Within DFT-PBEsol, CsCl-type AgLi is found to have a density of electronic states g(E) within roughly 0.2 eV on either side of the Fermi level of 0.298 states/eV per atom, a mean Fermi speed of 10.11 10⁵ m/s, a VRH shear modulus G of 14.06 GPa, a Young's modulus (Voigt–Reuss–Hill average) of 38.63 GPa, an elastic tensor component C11 of 54.26 GPa and an elastic tensor component C12 of 49.34 GPa. tetragonal ordered Ta0.5Nb0.5C (P4/mmm, no. 123) was studied in WC, where its density of electronic states g(E) within roughly 0.2 eV on either side of the Fermi level equals 0.335 states/eV per atom and its mean Fermi speed equals 8.605 10⁵ m/s.